Calculated properties

crystal, symmetry, system, method, remark, result
CdSbP, C2, -, optB88-vdW, -, calculated smallest direct gap 0.593 eV
LiAu₃Y₄, P4/mmm, +2.4% (001) biaxial strain, r2SCAN+SOC, -, density of states within about 0.2 eV of the Fermi energy 0.594 states/eV per atom; E_strain 10.93 meV per atom; average in-plane stress (tensile positive) 3.043 GPa
ThCs₂Br₅I, I4mm, -, r2SCAN+D3(BJ), -, calculated bandgap 4.0 eV
Rh₂TaHf, P-1, -, GGA-PBEsol, -, S-wave velocity of the polycrystalline material 1.829 km s⁻¹; Debye characteristic temperature from elastic data 241.8 K
Mn₃HgSe₃Te, P3m1, -, r2SCAN+rVV10, not the ground state, formation energy from the elements -0.6 eV per atom
Ca₄SOF₄, C2/m, -, MS1, doubtful, direction-averaged hole mass mh (harmonic mean) 1.412 m_0
Ag₃Cu₂, C2/m, -, GGA-PBEsol, -, formation energy from the elements 0.1 eV per atom
InAgTe₂, R3m, -, HSE, doubtful: it includes the strain energy of another functional's geometry, total-energy difference E − E_I-42d 70.40 meV per atom